DFT-PBEsol predicts that Pd5PtGe3 (Amm2) has a ΔEf of -0.56 eV atom⁻¹.
DFT-r2SCAN gives ordered Hf0.5Zr0.5Ta0.5Nb2.5S6 (P1) a ΔEf of -1.33 eV atom⁻¹.
DFT-r2SCAN gives ordered K0.5Na0.5CaBr3 (R3) an electron band mass of 0.36 m_e.
PBEsol+D3(BJ) gives AuPS2 (Cm) an average volume per atom of 19.9 Å^3/atom.
PET-OMAD-S (machine-learned potential) gives ordered Ta0.5Nb0.5Ru3 (P4/mmm) (remark: without LO-TO splitting) a highest-frequency Γ mode without LO–TO splitting of 217 cm^-1.
DFT-PBEsol predicts that LaNi2 (Fd-3m) (on the lattice of LaRh2) has a net magnetization of 0.00 μB per atom.
HISS gives Zn6HfO8 (Fm-3m) a bulk elastic modulus of 163 GPa.
DFT-HSE06 gives YSH (P63/mmc) (+2% biaxial strain in the (11-20) plane, other dimensions held) (remark: without LO-TO splitting) a highest-frequency Γ mode without LO–TO splitting of 1185 cm^-1.
r²SCAN+D3(BJ) predicts that SiP (silicon phosphide) (P-3m1) (+0.5% biaxial strain in the (0001) plane) has a strain energy per atom of 0.654 meV/atom and an average in-plane stress (tensile positive) of 1.045 GPa.
DFT-HSE06 predicts that InB3P2Sb2 (Cmm2) has a density of electronic states g(E) within roughly 0.2 eV on either side of the Fermi level of 0.344 states/eV per atom.
DFT-PBEsol gives Ga2NAs (P3m1) (-0.5% biaxial strain in the (0001) plane) an intrinsic resistivity at 300 K of 38.6 μΩ·cm.
DFT-r2SCAN gives Ti5Ni3 (P4/mmm) (remark: without LO-TO splitting) a highest-frequency Γ mode without LO–TO splitting of 306 cm^-1.